Nb4O5 in No. 137 | r2SCAN meta-GGA | ρ 7.02 g/cm^3 | E_compound − E_competing phases 14 meV/atom | atomization energy per atom 6.85 eV/atom
Mn11Cu7O24 in No. 1 | r2SCAN+U | ρ 5.42 g/cm^3 | E_compound − E_competing phases 24 meV/atom | DOS at the Fermi level 0.06 per eV per atom
Zr3Y4O12 in No. 2 | r2SCAN+rVV10 | ρ 5.46 g/cm^3 | E_compound − E_competing phases -11 meV/atom | atomization energy per atom 7.56 eV/atom
NiZnLa2O6 in No. 14 | r2SCAN+U | ρ 7.18 g/cm^3 | E_compound − E_competing phases 2 meV/atom
Ni3CuN in Pm-3m | r2SCAN meta-GGA | ρ 8.30 g/cm^3 | E_compound − E_competing phases -16 meV/atom | atomization energy per atom 4.55 eV/atom | DOS at the Fermi level 0.65 per eV per atom
RbPSe3 in P3121 | r2SCAN+rVV10 | ρ 3.95 g/cm^3 | E_compound − E_competing phases -13 meV/atom | atomization energy per atom 3.14 eV/atom
Au2Sc7Se2 in No. 44 | r2SCAN meta-GGA | ρ 6.15 g/cm^3 | E_compound − E_competing phases 32 meV/atom | atomization energy per atom 4.67 eV/atom | DOS at the Fermi level 0.69 per eV per atom
ordered Mg0.5Cd0.25Zn0.25Se in No. 121 | r2SCAN+rVV10 | ρ 4.40 g/cm^3 | E_compound − E_competing phases 17 meV/atom | atomization energy per atom 3.28 eV/atom
GaCdSbS in No. 160 | r2SCAN+rVV10 | ρ 5.21 g/cm^3 | E_compound − E_competing phases 14 meV/atom | atomization energy per atom 3.04 eV/atom
ordered HgSe0.875S0.125 in No. 216 | HSE06 hybrid DFT | ρ 7.83 g/cm^3 | E_compound − E_competing phases 3 meV/atom
PtSc2Ge in No. 225 | r2SCAN meta-GGA | ρ 8.08 g/cm^3 | E_compound − E_competing phases 164 meV/atom | DOS at the Fermi level 0.47 per eV per atom
Cu2B2Se3S in C2 | r2SCAN meta-GGA | ρ 5.38 g/cm^3 | E_compound − E_competing phases 43 meV/atom | atomization energy per atom 4.08 eV/atom
Co3PdO6 in P2/m | r2SCAN meta-GGA | ρ 6.47 g/cm^3 | E_compound − E_competing phases 117 meV/atom | atomization energy per atom 4.54 eV/atom
HfZrO in P21/c | r2SCAN meta-GGA | ρ 10.16 g/cm^3 | E_compound − E_competing phases 23 meV/atom | atomization energy per atom 6.90 eV/atom | DOS at the Fermi level 0.28 per eV per atom
Zn2BaGe2 in No. 139 | r2SCAN meta-GGA | ρ 6.35 g/cm^3 | E_compound − E_competing phases -32 meV/atom | atomization energy per atom 2.99 eV/atom | DOS at the Fermi level 0.16 per eV per atom
Al4IrCeSi2 in No. 123 | r2SCAN meta-GGA | ρ 5.73 g/cm^3 | E_compound − E_competing phases -64 meV/atom | atomization energy per atom 5.05 eV/atom | DOS at the Fermi level 0.31 per eV per atom
Ni2Tm6Si in No. 71 | r2SCAN meta-GGA | ρ 9.41 g/cm^3 | DOS at the Fermi level 0.79 per eV per atom
ZrCa2O4 in No. 55 | r2SCAN meta-GGA | ρ 4.22 g/cm^3 | E_compound − E_competing phases -7 meV/atom | atomization energy per atom 6.53 eV/atom
Y2Se in No. 166 | r2SCAN meta-GGA | ρ 5.06 g/cm^3 | E_compound − E_competing phases 60 meV/atom | atomization energy per atom 4.88 eV/atom | DOS at the Fermi level 0.64 per eV per atom
GaCu2Ba in No. 166 | r2SCAN meta-GGA | ρ 6.17 g/cm^3 | E_compound − E_competing phases 5 meV/atom | atomization energy per atom 3.42 eV/atom | DOS at the Fermi level 0.45 per eV per atom
mercury(II) hydroxide fluoride in No. 19 | r2SCAN meta-GGA | ρ 7.69 g/cm^3 | E_compound − E_competing phases -25 meV/atom | atomization energy per atom 2.77 eV/atom
Ga3Se4 in Fd-3m | r2SCAN meta-GGA | ρ 5.52 g/cm^3 | E_compound − E_competing phases 200 meV/atom | atomization energy per atom 3.16 eV/atom | DOS at the Fermi level 0.25 per eV per atom
ZnGeAsP in No. 24 | r2SCAN meta-GGA | ρ 4.78 g/cm^3 | E_compound − E_competing phases 7 meV/atom | atomization energy per atom 3.15 eV/atom
InScS3 in No. 70 | r2SCAN meta-GGA | ρ 3.79 g/cm^3 | E_compound − E_competing phases 63 meV/atom | atomization energy per atom 4.48 eV/atom
NbTiB2 in No. 38 | r2SCAN meta-GGA | ρ 6.13 g/cm^3 | E_compound − E_competing phases -1 meV/atom | atomization energy per atom 6.73 eV/atom | DOS at the Fermi level 0.40 per eV per atom
Zr3Nb2Ge3 in P63/mcm | r2SCAN meta-GGA | ρ 7.56 g/cm^3 | E_compound − E_competing phases 19 meV/atom | atomization energy per atom 6.00 eV/atom | DOS at the Fermi level 0.56 per eV per atom
PbSc3O in No. 221 | r2SCAN+rVV10 | ρ 6.76 g/cm^3 | E_compound − E_competing phases 99 meV/atom | atomization energy per atom 5.25 eV/atom | DOS at the Fermi level 1.00 per eV per atom
AuSi in No. 63 | r2SCAN meta-GGA | ρ 8.49 g/cm^3 | E_compound − E_competing phases 1 meV/atom | atomization energy per atom 4.06 eV/atom | DOS at the Fermi level 0.04 per eV per atom
Ca2InTaO6 in R3 | r2SCAN meta-GGA | ρ 6.12 g/cm^3 | E_compound − E_competing phases 22 meV/atom | atomization energy per atom 6.12 eV/atom
Al2CoY in No. 63 | r2SCAN meta-GGA | ρ 4.75 g/cm^3 | E_compound − E_competing phases 16 meV/atom | atomization energy per atom 4.50 eV/atom | DOS at the Fermi level 0.73 per eV per atom
CrWV2 in No. 216 | r2SCAN meta-GGA | ρ 10.50 g/cm^3 | E_compound − E_competing phases 58 meV/atom | atomization energy per atom 5.19 eV/atom | DOS at the Fermi level 0.97 per eV per atom
Mg2B in No. 164 | r2SCAN meta-GGA | ρ 2.09 g/cm^3 | E_compound − E_competing phases 21 meV/atom | atomization energy per atom 3.27 eV/atom | DOS at the Fermi level 0.26 per eV per atom